Computed values

According to PBE, Al6N5P (No. 156) (remark: doubtful: it includes the strain energy of another functional's geometry) has an E_form of -1.13 eV per atom.
According to PBE, MnGeO4 (No. 65) has an E_form of -1.65 eV per atom.